Crystal  System  Theory  Remark  Initial-state ΔBE(Ga 1s) vs. the Ga mean in the defect-free film [eV]  Initial-state Ga 1s core-level shift (CLS) from the same atom's binding energy in the pristine structure [eV]
amorphous InGaZnO4 (cooled at 270 K/ps)  Ga atom (bonded to 5 O; to 4 O without the defect; 3.69 Å from the defect) at an O vacancy holding two H (charge 0; as two H on metals; the missing O was bonded to 1 In, 1 Ga and 2 Zn; nearest metals Ga at 1.9 Å, Zn at 2.1 Å, Zn at 3.1 Å, In at 3.3 Å and In at 3.4 Å)  r2SCAN meta-GGA  not checked against measurements; a learned potential made the glass; includes a lasting rearrangement of the glass; with the core hole its sign may differ  -0.10  -0.02